Formula  Space group  Case  Functional  Remark  Result
Rh4TiAl5  P4/mmm  using the Rh4CuAl5 cell parameters  DFT-LDA  -  near-Fermi-level density of states (DOS, window half-width ≈ 0.2 eV) 0.322 states/eV per atom
LaCuZn2Al  Imm2  -  r2SCAN+D3(BJ)  -  near-Fermi-level density of states (DOS, window half-width ≈ 0.2 eV) 0.638 states/eV per atom
LaScPt2Ga2  P-3m1  -  optB88-vdW  -  near-Fermi-level density of states (DOS, window half-width ≈ 0.2 eV) 0.621 states/eV per atom
AgCuPS4  I-4  -4.5% biaxial strain in the (001) plane  DFT-LDA  -  near-Fermi-level density of states (DOS, window half-width ≈ 0.2 eV) 0.840 states/eV per atom; strain energy 2.866 meV/atom; mean in-plane stress σ∥ (positive = tensile) -0.265 GPa
Ge4AsP3  I4mm  at 3 GPa  r2SCAN+SOC  -  near-Fermi-level density of states (DOS, window half-width ≈ 0.2 eV) 0.191 states/eV per atom
HgGeS  P3m1  -  DFT-LDA  doubtful: it relaxed to a cell whose proportions differ from the given one's by over 8%  near-Fermi-level density of states (DOS, window half-width ≈ 0.2 eV) 0.145 states/eV per atom; elastic tensor component C11 65.75 GPa; elastic tensor component C12 23.07 GPa; elastic tensor component C13 26.20 GPa; elastic tensor component C33 15.89 GPa; elastic tensor component C44 -0.80 GPa
La2GeSi  Amm2  -  r2SCAN meta-GGA  -  near-Fermi-level density of states (DOS, window half-width ≈ 0.2 eV) 0.820 states/eV per atom; average Fermi velocity 3.120 10⁵ m/s; intraband plasma frequency ωp (isotropic average) 3.142 eV; orientationally averaged ρλ figure of merit 18.51 10⁻¹⁶ Ω m²
NiB4  R-3m  biaxially strained by +2% in the (0001) plane  DFT (PBEsol)  -  near-Fermi-level density of states (DOS, window half-width ≈ 0.2 eV) 0.184 states/eV per atom; strain energy 7.393 meV/atom; mean in-plane stress σ∥ (positive = tensile) 7.998 GPa
BaAg2GaS4  I-42m  -  LDA (VWN)  -  near-Fermi-level density of states (DOS, window half-width ≈ 0.2 eV) 0.397 states/eV per atom
Ti2PtPd  Cmmm  -  DFT (PBEsol)  -  near-Fermi-level density of states (DOS, window half-width ≈ 0.2 eV) 1.067 states/eV per atom; average Fermi velocity 3.789 10⁵ m/s; Hill shear modulus 77.63 GPa; Young's modulus (Voigt–Reuss–Hill average) 205.9 GPa; intraband plasma frequency ωp (isotropic average) 5.868 eV; orientationally averaged ρλ figure of merit 6.536 10⁻¹⁶ Ω m²
Y2Al  I4/mcm  -  TM  -  near-Fermi-level density of states (DOS, window half-width ≈ 0.2 eV) 1.502 states/eV per atom
Pt5Zn  Cmmm  -  HISS+SOC  -  near-Fermi-level density of states (DOS, window half-width ≈ 0.2 eV) 0.553 states/eV per atom
HfTa2Ru3  P4/mmm  using the HfZr2Ru3 cell parameters  DFT-LDA  -  near-Fermi-level density of states (DOS, window half-width ≈ 0.2 eV) 1.300 states/eV per atom
Zr4Si2CN  P-3m1  using the Ti4Si2CN cell parameters  DFT-LDA  -  near-Fermi-level density of states (DOS, window half-width ≈ 0.2 eV) 0.304 states/eV per atom
AgLaCu  P4/nmm  -  MS0  -  near-Fermi-level density of states (DOS, window half-width ≈ 0.2 eV) 0.861 states/eV per atom
ZnCd3S2Se2  R3m  -  DFT (PBEsol)  -  near-Fermi-level density of states (DOS, window half-width ≈ 0.2 eV) 0.190 states/eV per atom
W3NbC4  P-6m2  -  revTPSS  -  near-Fermi-level density of states (DOS, window half-width ≈ 0.2 eV) 0.316 states/eV per atom
Hf2GeN  P63/mmc  biaxially strained by +1.2% in the (0001) plane  r2SCAN-L  -  near-Fermi-level density of states (DOS, window half-width ≈ 0.2 eV) 0.383 states/eV per atom; mean in-plane stress σ∥ (positive = tensile) 2.320 GPa
VNbSiGe  Pmm2  using the TiNbSiGe cell parameters  DFT-LDA  -  near-Fermi-level density of states (DOS, window half-width ≈ 0.2 eV) 0.737 states/eV per atom; average Fermi velocity 4.392 10⁵ m/s
TiNb2Mo3  Cmm2  +3.6% biaxial strain in the (100) plane, other dimensions held  vdW-DF2  -  near-Fermi-level density of states (DOS, window half-width ≈ 0.2 eV) 1.235 states/eV per atom; strain energy 47.82 meV/atom; mean in-plane stress σ∥ (positive = tensile) 11.44 GPa
Ga3AlN2P2  P3m1  +1.5% [11-20] uniaxial strain, lateral dimensions fixed  vdW-DF-C09  -  near-Fermi-level density of states (DOS, window half-width ≈ 0.2 eV) 0.088 states/eV per atom
Cu3Al  Immm  using the Au3Al cell parameters  r2SCAN+rVV10  -  near-Fermi-level density of states (DOS, window half-width ≈ 0.2 eV) 0.334 states/eV per atom; average Fermi velocity 9.029 10⁵ m/s
Ti6AuAs2  P-62m  -  SCAN+rVV10  -  near-Fermi-level density of states (DOS, window half-width ≈ 0.2 eV) 0.628 states/eV per atom
KCO3  R-3c  -  mTASK  -  near-Fermi-level density of states (DOS, window half-width ≈ 0.2 eV) 1.109 states/eV per atom
Lu2NiZnSi2  Pmm2  -  r2SCAN meta-GGA  -  near-Fermi-level density of states (DOS, window half-width ≈ 0.2 eV) 0.512 states/eV per atom; intraband plasma frequency ωp (isotropic average) 4.830 eV; orientationally averaged ρλ figure of merit 12.28 10⁻¹⁶ Ω m²
Sn4PbSi3  R3m  -  MS2  -  near-Fermi-level density of states (DOS, window half-width ≈ 0.2 eV) 0.112 states/eV per atom
Pt4Zn3Al  I4/mmm  -  r2SCAN meta-GGA  -  near-Fermi-level density of states (DOS, window half-width ≈ 0.2 eV) 0.202 states/eV per atom
Mg3In  P63/mmc  -  HISS  -  near-Fermi-level density of states (DOS, window half-width ≈ 0.2 eV) 0.382 states/eV per atom
C15 TaV2  -  biaxially strained by -1.6% in the (111) plane  SCAN+rVV10  -  near-Fermi-level density of states (DOS, window half-width ≈ 0.2 eV) 1.327 states/eV per atom; strain energy 3.232 meV/atom; mean in-plane stress σ∥ (positive = tensile) -3.528 GPa
MgZrRuRh  P4mm  -  HSE06 hybrid DFT  -  near-Fermi-level density of states (DOS, window half-width ≈ 0.2 eV) 0.340 states/eV per atom; average Fermi velocity 6.597 10⁵ m/s
Ir4In4AlB  C2/m  -  DFT-LDA  -  near-Fermi-level density of states (DOS, window half-width ≈ 0.2 eV) 0.321 states/eV per atom
CuPt3  P4/mmm  -  r2SCAN+SOC  doubtful  near-Fermi-level density of states (DOS, window half-width ≈ 0.2 eV) 1.224 states/eV per atom; average Fermi velocity 3.314 10⁵ m/s